Calculated properties

compound  symmetry  system  method  result
Mo6Hg  P4/nmm  -  DFT-r2SCAN  formation energy 0.1 eV per atom
K2MgBr4  I4/mmm  -  DD-r²SCANH with spin-orbit coupling  theoretical energy gap 6.9 eV
PrNi2As2  P4/nmm  (111) surface, no spin  DFT-r2SCAN  work function Φ 4.1 eV
Ba4Mg3AsO  I4/mcm  -  r²SCAN+rVV10  bulk modulus B_0 24 GPa
Cu3TaTe4  Fmm2  -  r²SCAN+rVV10  G 24 GPa; elastic modulus 60 GPa
Hf5Ti4N10  P2/m  -  DFT-r2SCAN  net magnetic moment μ 0.0 μB/atom
Rb2Na  P6_3/mmc  (10-12) surface plane  r²SCAN+rVV10  work function Φ 2.1 eV
Tl2SnB6O12  R-3  (0001) surface plane  DFT-r2SCAN  depth of the valence band maximum below the vacuum level in semilocal DFT 5.99 eV; electron affinity (semilocal DFT) 0.96 eV
Mn2Pt6B  Fm-3m  neutral Mn vacancy  DFT-r2SCAN  total magnetic moment change ΔM upon vacancy formation -4.8 μ_B
NiGa16TiSn6O40  P1  -  r²SCANh  formation energy -2.0 eV per atom
Cu2CdGeSe2S2  C2  -  DFT-HSE06  theoretical smallest direct gap 1.24 eV
Zr3O3N2  Cm  (010) surface plane  DFT-r2SCAN  surface energy γ 1.2 J m⁻²
K3Sr2NbO6  Fddd  neutral Nb vacancy, Nb-rich conditions  DFT-r2SCAN  formation energy 16.5 eV
La2GeS  I4_1/amd  -  DFT-HSE06  theoretical energy gap 0.0 eV
Ni10Pd5In5N3  P4/mmm  compare: mixture  BEEF-vdW against the same mixture relaxed again  BEEF-vdW energy relative to the mixture of competing phases 63 meV/atom
SrAg2Sn2Cl8  Pnn2  -  r²SCAN+rVV10  largest principal effective mass of holes 21.16 m₀; vertical energy spacing from the valence band edge to the next band below 0.04 eV; smallest energy separation to the next band among states near the valence band maximum 0.00 eV; splitting between the spin-up and spin-down valence band maxima 0.00 eV